Calculations on Nb4NiP [P4/mcc, tetragonal] with r2SCAN+rVV10 yield a B0 of 210 GPa.
With r2SCAN+rVV10, we obtain for InGaS2 [P63mc, hexagonal] a B0 of 33 GPa.
Calculations on MgCd4Se5 [I-4] with r2SCAN+rVV10 yield a B0 of 53 GPa.
Calculations on ScMgNiGa2Al10 [P4mm, tetragonal] with PBEsol yield a B0 of 85 GPa.
Calculations on HfTaNb2 [Fm-3m, cubic] with r²SCAN yield a B0 of 160 GPa.
Calculations on TiTaO4 [Cmmm, orthorhombic] with r²SCAN yield a B0 of 228 GPa.
Calculations on shandite-type Pd3Pb2S2 with r²SCAN yield a B0 of 67 GPa.
Calculations on Ni4Ta2O9 [Pbcn, orthorhombic] with r2SCAN+U yield a B0 of 184 GPa.